## BaAlSiH in P3m1, No. 156, Ge atom occupying an Al lattice site (Ge_Al), +0.5% biaxial strain in the (0001) plane (indexed on the ordered cell), 1 in 9
DFT-PBE results
unit cell dimension a: 4.350 Å
lattice constant c: 5.189 Å
change in cell volume per atom: 0.062 %

## In2GaSeS3 in P3m1, No. 156, atomically thin sheet, thickness of 2 layers
rev-vdW-DF2 results
remark: doubtful
electron work function: 4.66 eV

## Cs2PbGeI4Br2 in I4/mmm, No. 139
DFT-PBE results
effective mass of electrons: 0.09 m₀

## hexagonal CdTe, (10-10) facet, film thickness 8.1 Å
DFT-PBE results
electron affinity: 3.97 eV
experiment: CdTe (cubic, F-43m): electron affinity 4.28 eV

## Pt7PdGeSi7 in Pm, neutral Si vacancy (site 4 of 7), 32-atom cell
DFT-r2SCAN results
density of states within about 0.4 eV of the Fermi energy: 0.222 states/eV per atom

## ThNi2 in Fd-3m, neutral B interstitial, 24-atom cell
DFT-PBEsol results
density of states within about 0.4 eV of the Fermi energy: 0.920 states/eV per atom

## CoNiSi4 in R-3m, No. 166, (11-20) facet, film thickness 5.7 Å
DFT-PBEsol results
electron work function: 4.93 eV

## WO2, (100)-cut slab, roughly 10 Å in thickness, outermost O sites occupied by Se
DFT-PBEsol results
mean distance to the closest neighbouring atom: 2.039 Å
out-of-plane distance between the outermost atoms: 11.55 Å
distance from a substituent to the closest unsubstituted atom of the slab: 2.494 Å